Computed values

When Ag2Se (I4/mmm) is calculated with DFT-LDA, the energy relative to the Cmcm structure is 14.68 meV/atom. When rock-salt AgCl (Fm-3m) is calculated with DFT (PBE), the energy relative to the Cmcm structure is -33.75 meV/atom. When BiVSe4 (P21/m) (started as P21/m) is calculated with DFT (PBEsol), the energy relative to the Cmcm structure is -11.03 meV/atom. We ran PBE+U on HCrO2 (I4/m) (remark: doubtful: it includes the strain energy of another functional's geometry) and found that its energy relative to the Cmcm structure is 88.69 meV/atom. When perovskite-type CdVO3 is calculated with revTPSS (remark: doubtful: it includes the strain energy of another functional's geometry), the energy relative to the Cmcm structure is -29.45 meV/atom. We ran DFT-LDA on TlI (Fm-3m) (remark: doubtful: it includes the strain energy of another functional's geometry) and found that its energy relative to the Cmcm structure is 15.65 meV/atom. We ran MACE-MPA-0 (machine-learned potential) on alpha-stannous selenide (Pnma) (remark: doubtful: it includes the strain energy of another functional's geometry) and found that its energy relative to the Cmcm structure is -9.54 meV/atom. We ran DFT (r2SCAN) on wurtzite mercury(II) sulfide (remark: doubtful: it includes the strain energy of another functional's geometry) and found that its energy relative to the Cmcm structure is -237.1 meV/atom. We ran MACE-MPA-0 (machine-learned potential) on magnesium dititanate (MgTi2O5) (Pmmn) and found that its energy relative to the Cmcm structure is 138.7 meV/atom. When scheelite-type BaWO4 (I41/a) is calculated with MACE-MPA-0 (machine-learned potential), the energy relative to the Cmcm structure is -59.06 meV/atom. We ran vdW-DF2 on galena (lead monosulfide) and found that its energy relative to the Cmcm structure is -72.28 meV/atom. We ran DFT (PBEsol) on gold dioxide (AuO2) (P42/mnm) (remark: doubtful: it includes the strain energy of another functional's geometry) and found that its energy relative to the Cmcm structure is -118.7 meV/atom. We ran PET-OMAD-S (machine-learned potential) on barium monogermanide (BaGe) (P63/mmc) (started as wurtzite) and found that its energy relative to the Cmcm structure is 819.7 meV/atom. When rock-salt lead monoselenide (Fm-3m) (started as R3m) is calculated with GFN1-xTB (tight binding), the energy relative to the Cmcm structure is 12.32 meV/atom. We ran rigid-ion Morse (force field) on cubic CaTiO3 (Pm-3m) (started as Cmmm) and found that its energy relative to the Cmcm structure is 24.48 meV/atom. When cubic strontium hafnium oxide (Pm-3m) is calculated with DFT (r2SCAN), the energy relative to the Cmcm structure is 27.08 meV/atom.